Simulation summary

pristine InP(110), reaction Si2H6(g) → SiH3* + SiH3* (dissociative adsorption; SiH3 goes to the In atom and SiH3 to the P atom) at two top atoms that face each other across a trough (bare In and bare P), 1.47 nm² surface cell | rev-vdW-DF2//r²SCAN+rVV10 (remark: r2SCAN+rVV10 missed its lab check on barriers) | reaction barrier with respect to the adsorbed initial state 0.83 eV | TS energy relative to isolated reactants 0.25 eV | reverse activation energy 0.84 eV | effective barrier (largest climb from any state to a later one along the reaction path) 0.83 eV
amorphous InZnO_x (In/Zn = 1/2), O atom (bonded to 2 In and 2 Zn at 1.94 to 2.14 Å), quenched, defect-free, sample ID 3 | r²SCAN (remark: such values missed their lab check; a learned potential made the glass) | ¹⁷O quadrupolar coupling constant C_Q 2.18 MHz | asymmetry parameter η of the electric field gradient tensor 0.34
Mo3Al (Pm-3n, no. 223), vacancy-mediated migration of gallium, from substitutional Ga on the Mo sublattice plus an Mo vacancy, the most stable pair having Ga on an Al site | RPBE on r²SCAN geometries (remark: not checked against measurements; the host rearranges differently round the pair and the lone vacancy) | impurity–vacancy binding energy (positive if attractive) 1.01 eV
TiAlN2 (I41/amd), Ar trapped at a vacancy of Ti, Ar next to 6 N and 7 Ti and 5 Al, one Al atom moved from its own site to a site of Ti | r²SCAN (remark: rough, from a coarse k-mesh) | relaxation volume 11.1 Å³
rearranged form of fluorinated α-Al2O3(1-102), with terminal F and bridging F, after replacing 0.8 O per nm² by 2 F each, surface unit cell of 1.22 nm² | r²SCAN+rVV10 (remark: a rebuilt layer, which a real surface needn't reach; from a provisional projection) | ⟨ICOHP⟩ of F–Al bonds, added F bound to 2 Al -5.25 eV | mean fluorine–aluminum bond order (ICOBI) for added fluorine bound to 2 Al 0.37
the reaction CCHCHC(C)C* → CCHCHCC* + C* on Ir(211) precovered with 3.7 O per nm², 1.09 nm² cell | rev-vdW-DF2 (remark: not checked against measurements) | ΔE_rxn (species adsorbed separately) -0.14 eV
SiOCN (amorphous, 11 at% H, model formula Si40O40N18C10H14), reaction Si-O + H2S → Si-SH + H-O of one molecule with one Si-O bond, one bond chosen as representative, 1.62 Å long, coordination 3 O + 1 N at the attacked Si and 2 Si at the leaving O, angle at that O 120° | r²SCAN+rVV10 (remark: the glass is a bond-switching model) | computed Γ-point band gap of the cell before the molecule is introduced 4.89 eV | computed HOMO–LUMO gap of the reactant-complex cell at Γ 4.56 eV
pristine (111) facet of Ag, ordered monolayer of the carboxylic acid C12H24O2 (R-COOH → RCOO* + ½ H2, R = undecyl) | rev-vdW-DF2 (remark: this kind of calculation missed its lab check) | coverage Γ of lowest E per molecule (tested at 3.97, 4.63 and 5.56) 5.56 molecules/nm²
amorphous multicomponent oxide with In, Ga and Zn cations in a mole ratio of 2:3:1, O atom (bonded to 1 In, 2 Ga and 1 Zn; to 1 In and 3 Ga without the defect; 2.59 Å from the defect) at an O vacancy with one H 3.9 Å away (charge -1; as H on metal; the missing O was bonded to 1 In, 2 Ga and 1 Zn; the metals nearest to the vacant site are Zn at 1.5 Å, Ga at 1.8 Å, Ga at 2.1 Å, Zn at 2.6 Å and In at 3.6 Å) | r²SCAN (remark: such values missed their lab check; a learned potential made the glass; metals trap two of the electrons, and in HSE06 such forms are almost never as stable as charge +1; the sign means little, as η is near 1) | ¹⁷O quadrupolar coupling constant C_Q 4.39 MHz | asymmetry parameter η of the electric field gradient tensor 0.93
the reaction SiH2I2* → SiH2I* + I* on Si-terminated Mo3Si(110) precovered with 5.9 I per nm², 1.35 nm² cell | rev-vdW-DF2 (remark: this method missed its lab check on clean surfaces' barriers; any barrier to entering the layer is left out; only an estimate, as no saddle converged) | TS energy vs. gas-phase reactant 1.28 eV
Rh in place of one Cu atom 4.1 Å below the Cu(111) surface | rev-vdW-DF2 (remark: this method missed its lab check on pure metals) | substitution energy of Rh for Cu relative to bulk Rh and bulk Cu -0.06 eV
otherwise H-passivated Si(001)-(2×1) surface, band of the bend of SiH bonded to three Si (the lower in wavenumber of 2 such; one mode per cell) at the reacting site after the step BH3(g) → BH2* + H* (at neighbouring atoms of two dimers in one row (bare Si and bare Si)), 2.4 nm² supercell | rev-vdW-DF2 (remark: the product may have lower forms) | ν̃_harm 577 1/cm
4H-silicon carbide (P63mc, no. 186), P_C-Mg_Si pair, 4H polytype, charge 0, spin 1/2, on the quasi-cubic site of C and the quasi-cubic site of Si, about Cs symmetry, nucleus: Si with 4 C at 1.85 to 1.89 Å, 1.85 Å from the atom with the most spin, mean of 2 alike | r²SCAN on HSE06 geometries (remark: the isotropic part lacks core polarization) | ²⁹Si a_iso 26.6 MHz | ²⁹Si anisotropic HFCC A_aniso (A∥ = A_iso + 2A_aniso) -0.43 MHz
the reaction CoCp2* → Co(Cp)* + (Cp)* on Co/Si-terminated CoSi(100) | RPBE//rev-vdW-DF2 (remark: the path may rise further; only an estimate, as no saddle converged) | forward activation barrier from the adsorbed reactant 1.55 eV | TS energy vs. gas-phase reactant 1.27 eV
amorphous multicomponent oxide with In, Ga and Zn cations in a mole ratio of 2:1:3, Zn atom (bonded to 4 O; 3.09 Å from the defect) at an O vacancy (charge +2; the missing O was bonded to 2 In and 2 Zn; nearest metals In at 2.3 Å, In at 2.6 Å, Zn at 2.7 Å, Zn at 3.0 Å and Zn at 3.1 Å) | HSE06 on r²SCAN geometries (remark: such values missed their lab check; a learned potential made the glass) | QCC C_Q for Zn-67 16.9 MHz
beta-gallium oxide, Zn_Ga-Cl_O pair, charge +1, spin 1/2, on the Ga site with 4 O at a mean 1.84 Å and the O site with 3 Ga at a mean 1.91 Å, about C1 symmetry, nucleus: Zn with 3 O at 1.84 to 1.93 Å and 1 Cl at 2.31 Å, part of the defect, 1.93 Å from the atom with the most spin | DD-PBE0 on HSE06 geometries | zinc-67 nuclear quadrupole coupling constant (NQCC) 40.2 MHz | Voronoi spin population of the atom -0.002 electrons